formula; system; functional; remark; TS energy shift, covered minus clean surface, gas-referenced [eV]
reaction Rh(acac)(cod)* → Rh(cyclo[CH2CH2CHCHCH2CHCHCH])(acac)* + H* on Rh(211) precovered with 5.6 Al per nm²; 1.78 nm² cell, acac: acetylacetonate, cod: 1,5-cyclooctadiene; rev-vdW-DF2; "this method missed its lab check on clean surfaces' barriers; the clean surface was searched harder than the layer; it binds differently on the clean surface"; 1.14
reaction Ru(dmpd)2* → Ru(CH3C(CH)CHC(CH2)CH3)(dmpd)* + H* on Ru(0001) precovered with 1.3 dmpd per nm²; 1.59 nm² cell, dmpd: 2,4-dimethylpentadienyl; RPBE//rev-vdW-DF2; -; 0.96